C on Si's site with added H near the interface of SiO2 on 4H-SiC(11-20), 2.3 Å into the 4H-SiC from interface 1 | HSE06 (remark: one site in one model; this method missed its lab check) | isotropic C-13 hyperfine coupling of the atom with the most spin (charge state 0) 99.5 MHz